Simulation summary

Calculations on strontium on the lutetium site in scheelite-type LuVO4 (I41/a, No. 88) (1 in 4) with DFT-r2SCAN yield a substitution energy of 4.32 eV.

With MACE-MPA-0 (machine-learned potential), we obtain for Te substituting for I in MgH4O2I2 (C2/m) (1 in 6) (remark: doubtful) a substitution energy of 1.45 eV.

Calculations on aluminum on the silicon site (site 1 of 2) in ordered Ge0.6Si0.4 (I-4m2, No. 119) (1 in 20) with DFT-r2SCAN yield a substitution energy of 0.41 eV.

With PET-OMAD-S (machine-learned potential), we obtain for sodium on the strontium site (site 2 of 2) in Sr2CuSi (R3m, No. 160) (1 in 26) a substitution energy of 0.33 eV.

Calculations on palladium on the lithium site (site 2 of 3) in Li5HF4 (R-3m, No. 166) (1 in 20) with N12 (remark: doubtful: it includes the strain energy of another functional's geometry) yield a substitution energy of 2.66 eV.

Calculations on sulfur on the phosphorus site (next to 1 B) in InAlBP3 (P3m1, No. 156) (1 in 27) with DFT-r2SCAN yield a substitution energy of 0.20 eV.

With MACE-MPA-0 (machine-learned potential), we obtain for arsenic on the selenium site in Pb2SnS2Se (P-3m1, No. 164) (1 in 4) a substitution energy of 1.37 eV.

With DFT-r2SCAN, we obtain for aluminum on the lead site (site 1 of 3) in SrPb3Ti4O12 (Amm2, No. 38) (1 in 6) a substitution energy of -1.31 eV.